Within r²SCAN, orthorhombic Mg<sub>5</sub>NbIr<sub>6</sub> (Immm) is found to have a resistivity times mean free path along worst axis of 16.2 ×10⁻¹⁶ Ω m².

Within r²SCAN, Sm-type elemental gadolinium is found to have a resistivity times mean free path along worst axis of 72.0 ×10⁻¹⁶ Ω m².